1. bare amorphous Al2O3 substrate, surface Al atom (bonded to 4 O, and to Cl of the adsorbate; 1.0 Å below the adsorbate-free surface's top heavy atom) beside reacted BCl3 (split into BCl2 (on Al and O) and Cl (on Al)), surface coverage 0.90 nm⁻²: PBEsol ΔSCF on r²SCAN+rVV10 geometries (remark: its lab check passed, but had no case like this; one small patch, and a learned potential made the glass; other products may be lower) Al 2p3/2 CLS relative to the substrate component 0.57 eV
2. bare AlN(10-10), surface Al atom (bonded to 3 N, and to N of the adsorbate; level with the adsorbate-free surface's top heavy atom) beside reacted SiMe3(NHSiMe3) (split into C5H16NSi2 (on Al and N) and CH3 (on Al)), coverage 0.59 per nm²: r²SCAN ΔSCF on r²SCAN+rVV10 geometries (remark: its lab check passed, but had no case like this; other products may be lower) Al 2p3/2 CLS relative to the substrate component 0.30 eV, Al 2p3/2 XPS shift due to initial-state effects, measured from the substrate's own peak 0.19 eV, screening component of the substrate-referenced aluminum 2p3/2 binding-energy shift 0.11 eV